First-principles data

r²SCAN+rVV10 gives rhombohedral potassium thallium lead bromide (KTlPb$_{2}$Br$_{6}$) (space group R3, no. 146) an electron eff. mass (ab plane) of 0.84 m0 and an effective electron mass in the c direction of 1.1 m0. r²SCAN+U predicts that Ca3LaV4O12 (space group Pm) has a Ca 3d PDOS at E$_{F}$ (states/eV/Ca atom) of 0.006, a La 5d PDOS at E$_{F}$ (states/eV/La atom) of 0.011, a La 4f PDOS at E$_{F}$ (states/eV/La atom) of 0.006, a V 3d PDOS at E$_{F}$ (states/eV/V atom) of 0.31 and an O 2p PDOS at E$_{F}$ (states/eV/O atom) of 0.028. r²SCAN+rVV10 predicts that orthorhombic niobium telluride (NbTe$_{3}$) (space group Cmcm, no. 63) has a formation energy of -0.4 eV/atom. DFT (r2SCAN) gives rhombohedral CaY$_{2}$Ni$_{9}$ intermetallic (space group R-3m, no. 166) a magnetic moment at the Ca site of -0.04 Bohr magnetons and a magnetic moment at the Y site of -0.07 Bohr magnetons. DFT (r2SCAN) predicts that rhombohedral CsIr(PO$_{4}$)$_{2}$ (space group R-3, no. 148) has a magnetic moment at the Ir site of 0.76 Bohr magnetons. r²SCAN shifted to the HSE06 gap + spin-orbit coupling gives rhombohedral sodium silver bismuth bromide (Na$_{2}$AgBiBr$_{6}$) (space group R3, no. 146) a long-wavelength index of refraction of 2.14, an ion-clamped dielectric constant of 4.57, a refractive index n (λ = 589 nm) of 2.33, a long-wavelength Δn of 0.022, a refractive-index anisotropy at 589 nm of 0.038 and an Abbe coefficient of 5.3. DFT (r2SCAN) gives MgMn2Au8 (space group C2/m) a Mn 3d orbital occupancy per atom of 5.5, a centroid of the occupied Mn 3d PDOS (E$_{F}$ = 0) of -3.62 eV, an Au 5d orbital occupancy per atom of 9.8 and a centroid of the occupied Au 5d PDOS (E$_{F}$ = 0) of -4.76 eV. r²SCAN+rVV10 predicts that cubic cesium sodium europium bromide (Cs$_{2}$NaEuBr$_{6}$) (space group Fm-3m, no. 225) has a cell volume per atom of 36 A^3/atom. DFT (r2SCAN) predicts that tetragonal Cu$_{2}$Au$_{3}$ intermetallic (space group I4/mmm, no. 139) has a cell volume per atom of 15 A^3/atom. DFT (r2SCAN) gives orthorhombic yttrium silver selenide (YAg$_{5}$Se$_{4}$) (space group Immm, no. 71) a calculated E$_{g}$^dir of 0.10 eV. DFT (r2SCAN) gives monoclinic Ca$_{3}$MgSi$_{2}$O$_{8}$ (tricalcium magnesium disilicate) (space group C2/c, no. 15) an electron effective mass m* of 0.51 m0. DFT (r2SCAN) gives NaPu(CO3)2 (space group Pmc21, no. 26) an effective electron mass in the b direction of 29 m0 and an effective electron mass in the c direction of 32 m0. DFT (r2SCAN) predicts that Sr4F9 (space group I4/mmm) has a F 2p orbital occupancy per atom of 5.7 and an occupied F 2p band centre relative to the VBM of -1.13 eV. r²SCAN+rVV10 predicts that tetragonal Sr$_{2}$Ag$_{4}$GeSb$_{3}$ (space group P-4m2, no. 115) has an absolute value of the nuclear quadrupole coupling constant of germanium of 80.0 MHz and a highest NQR transition frequency for Ge of 13.3 MHz. DFT (r2SCAN) gives cubic HfTiFeCo intermetallic (space group F-43m, no. 216) a Co 3d orbital occupancy per atom of 7.8 and a centroid of the occupied Co 3d PDOS (E$_{F}$ = 0) of -2.37 eV. DFT (r2SCAN) gives Zr5Cd3 (space group P4/mmm) a net spin moment of 0.1 μ_B/atom. hybrid DFT (HSE06) gives tetragonal sodium lutetium chromium oxide (NaLuCr$_{2}$O$_{8}$) (space group I-4m2, no. 119) a calculated E$_{gap}$ of 3.5 eV. r²SCAN+rVV10 gives BiHgCl3 (space group P-1) a formation energy of -0.9 eV/atom. DFT (r2SCAN) gives Ba2CuScO4 (space group P4/mmm) a Ba 5p orbital occupancy per atom of 5.9, an occupied Ba 5p band centre relative to the VBM of -11.60 eV, a Cu 3d orbital occupancy per atom of 9.5, an occupied Cu 3d band centre relative to the VBM of -1.70 eV, a Sc 3d orbital occupancy per atom of 1.3 and an occupied Sc 3d band centre relative to the VBM of -2.82 eV. r²SCAN+rVV10 predicts that monoclinic CuTeSCl (space group P2$_{1}$/c, no. 14) has a V$_{zz}$ at the Cu nucleus of -2.12 ×10²¹ V/m², an EFG asymmetry (Cu) of 0.62, an absolute value of the nuclear quadrupole coupling constant of copper of 11.3 MHz, a highest NQR transition frequency for Cu of 6.00 MHz, a V$_{zz}$ at the Te nucleus of -92.7 ×10²¹ V/m² and an EFG asymmetry (Te) of 0.39. r²SCAN shifted to the HSE06 gap gives Sr4Rh2ZrO9 (space group P321) a refractive index at 589 nm (E ⊥ c) of 2.06 and a n (E ∥ c, λ = 589 nm) of 2.29. DFT (r2SCAN) predicts that La2YMg2 (space group Cmmm) has an average Bader volume of La of 35.6 Å³, an average Bader volume of Y of 23.6 Å³ and an average Bader volume of Mg of 29.4 Å³. r²SCAN+rVV10 shifted to the HSE06 gap gives Rb2SrZn2S4 (space group C2/m) a long-wavelength index of refraction of 2.05, an ion-clamped dielectric constant of 4.21, a refractive index n (λ = 589 nm) of 2.12, a long-wavelength Δn of 0.050, a refractive-index anisotropy at 589 nm of 0.055 and an Abbe coefficient of 19. r²SCAN+rVV10 predicts that trigonal AlGeTe$_{3}$ (space group P-31m, no. 162) has a VB1–VB2 splitting of 0.00 eV. r²SCAN+rVV10 predicts that triclinic AsTeSe$_{2}$ (space group P1, no. 1) has a stiffness coefficient c$_{24}$ of -2.4 GPa, a stiffness coefficient c$_{25}$ of 0.5 GPa, a stiffness coefficient c$_{26}$ of 4.5 GPa, a stiffness coefficient c$_{34}$ of 1.1 GPa, a stiffness coefficient c$_{35}$ of -2.5 GPa and a stiffness coefficient c$_{36}$ of 2.0 GPa. DFT (r2SCAN) gives Sc4HfN5 (space group Immm) an ε$_{1}$ at 633 nm of 2.5 and a dielectric loss factor ε″ at 633 nm wavelength of 0.35. DFT (r2SCAN) gives tetragonal Rh$_{2}$ZrSn intermetallic (space group I4/mmm, no. 139) a formation energy of -0.8 eV/atom. DFT (r2SCAN) predicts that orthorhombic barium strontium iron oxide (BaSrFe$_{4}$O$_{8}$) (space group Imm2, no. 44) has an antiferromagnetic transition temperature of 947 K, a T$_{MF}$ of 1530 K, a Weiss temperature of -1470 K, a bandwidth of spin-wave excitations of 175 meV and a maximum spin-wave velocity of 50 km s⁻¹. r²SCAN+U+rVV10 gives K2VCl6 (space group Pnnm) a saturation magnetization of 0.052 T. DFT (r2SCAN) predicts that hexagonal strontium zinc silicide (SrZnSi) (space group P6$_{3}$/mmc, no. 194) has a reflectivity at 450 nm of 35 %, a reflectivity at 550 nm of 49 %, a reflectivity at 633 nm of 50 % and a reflectivity at 650 nm of 50 %. hybrid DFT (HSE06) predicts that trigonal lithium barium scandium bromide (LiBaScBr$_{6}$) (space group P-31c, no. 163) has a calculated E$_{gap}$ of 4.7 eV. r²SCAN+rVV10 gives orthorhombic lanthanum gold scandium telluride (La$_{2}$AuScTe$_{5}$) (space group Cmc2$_{1}$, no. 36) an a-axis hole effective mass of 0.13 m0, a m$_{h}$* (∥ c) of 0.55 m0 and a hole effective mass along b of 1.0 m0.